Simulation summary

We ran r2SCAN on KThReN₄ (P2₁/m, no. 11) and found that its r2SCAN gap without the coupling is 2.76 eV. We ran r2SCAN on Nb5VMo6 (Immm) and found that its unscreened plasma energy of free electrons is 7.64 eV, its least unscreened plasma energy over polarisations is 7.21 eV, its lowest plasmon is 11.10 eV, its plasmonic quality −ε1/ε2 at 633 nm is 0.10, its sunlight absorbed by an opaque piece is 32 % and its daylight through a 10 nm film is 18 %.